First-principles data

Calculations on monolayer MoS$_2$ supported on PdBi$_2$ with r²SCAN+rVV10 with HSE06 band edges (remark: this method failed a lab check: a barrier's change between two contacts, against spectra) yield a Schottky barrier height for electrons of 0.235 eV and a Schottky barrier height for holes of 1.84 eV.

With r²SCAN+rVV10 with HSE06 band edges, we obtain for Ir(001) on Y2O3(110) (bixbyite structure) a Schottky barrier height for electrons of 2.57 eV.